According to MGGAC, rhombohedral elemental sulfur (R-3) (remark: doubtful) has a CBM effective mass of 1.55 m_0.
According to HSE06, ZnInGaSe3Te (P1) (+2.4% uniaxial strain along [100], other dimensions held) has a CBM effective mass of 0.16 m_0.
At the r2SCAN level, Al$_{5}$PAs$_{3}$Sb (Imm2) (on the lattice of Ga5PAs3Sb) (remark: doubtful) shows a CBM effective mass of 0.35 m_0.
At the WC level, Li4TiS4 (I-42m) shows a CBM effective mass of 0.99 m_0.
According to PBEsol+U, Ba$_{2}$TiSnO$_{6}$ (P4/mmm) (+3.6% shear strain between [001] and [110]) has a CBM effective mass of 0.40 m_0.
At the r2SCAN level, GdVO4 (I41/amd) (+1.5% uniaxial strain along [110], other dimensions held) shows a CBM effective mass of 1.10 m_0.
At the HSE06+D3(BJ) level, C$_{10}$H$_{4}$N$_{2}$S$_{2}$ (P-1) (remark: doubtful) shows a CBM effective mass of 2.22 m_0.
At the PBEsol level, NaSbTe$_{2}$ (P1) (P1 order with 58% unlike pairs) (remark: doubtful) shows a CBM effective mass of 0.20 m_0.
According to HSE06, actinium sesquioxide (P-3m1) (-3% biaxial strain in the (0001) plane) has a CBM effective mass of 0.31 m_0.
At the LDA level, Fr$_{2}$AsOF$_{5}$ (I4mm) (-0.8% uniaxial strain along [110]) shows a CBM effective mass of 0.64 m_0.
According to PBEsol, diniobium pentoxide (Pmma) (-2% biaxial strain in the (001) plane) has a CBM effective mass of 0.51 m_0. As measured, unstrained Nb2O5 (phase not stated) has an electron mass of 3 m_e (density-of-states).
According to PBEsol, BaCuBiS$_{3}$ (P2$_{1}$/m) (+1.5% uniaxial strain along [010], other dimensions held) has a CBM effective mass of 0.38 m_0.
According to HSE06, LaAuO$_{2}$ (Pnnm) has a CBM effective mass of 0.38 m_0.
At the r2SCAN level, HfTiMo2O10 (P-1) (+2.4% uniaxial strain along [001], other dimensions held) shows a CBM effective mass of 1.14 m_0.
According to HLE17, C12H30I4N2 (C2/m) (remark: doubtful) has a CBM effective mass of 4.43 m_0.
According to HSE06+D3(BJ), C$_{6}$H$_{11}$NO$_{2}$ (P-1) has a CBM effective mass of 2.09 m_0.
At the rVV10 level, C$_{6}$H$_{14}$N$_{2}$Te$_{10}$ (P-1) (-0.8% uniaxial strain along [100]) shows a CBM effective mass of 0.46 m_0.
According to r2SCAN, NaSrHfNbO$_{6}$ (F-43m) has a CBM effective mass of 0.52 m_0.
According to mBJ, wurtzite cadmium(II) selenide (P6$_{3}$mc) (+1.2% uniaxial strain along [1-100]) has a CBM effective mass of 0.17 m_0. As measured, unstrained CdSe (wurtzite, P63mc) has an electron mass of 0.13 m_e (300 K).
At the r2SCAN+rVV10 level, potassium manganese trichloride (Pm-3m) (-1% biaxial strain in the (111) plane) (remark: doubtful) shows a CBM effective mass of 2.77 m_0.
At the PBEsol level, Be$_{2}$PN$_{3}$ (Cmc2$_{1}$) shows a CBM effective mass of 0.56 m_0.
According to rev-vdW-DF2, B$_{2}$S$_{2}$O$_{9}$ (C2) (at 3 GPa) has a CBM effective mass of 0.68 m_0.
At the r2SCAN+rVV10 level, C$_{16}$H$_{11}$IO (P1) (remark: doubtful) shows a CBM effective mass of 4.57 m_0.
At the TASK level, Mg$_{4}$SSe$_{3}$ (Pmm2) (remark: doubtful) shows a CBM effective mass of 0.33 m_0.